1. Be1 La2 O4 (space group P$\bar{6}$m2): r2SCAN+rVV10 calculated VBM–CBM gap 2.40 eV
2. Al1 Ge1 Sb1 Te1 Ti2 (space group P$\bar{4}$m2): DFT (r2SCAN) B$_{0}$ 87 GPa
3. In2 Mg9 O12 (space group P$\bar{3}$m1): DFT (r2SCAN) D$_{calc}$ 4.48 g/cm3, energy relative to competing phases 51 meV per atom, E$_{coh}$ 5.04 eV atom⁻¹
4. Si2 Ti1(151) surface (space group Cmmm): DFT (r2SCAN) work function 4.11 eV [lab value: Si2 Ti1 (Fddd): work function 3.95 eV]